r²SCAN+rVV10 predicts that the (105) face of ThCr2Si2-type SrPd₂Sb₂ has a vacuum work function of 3.55 eV.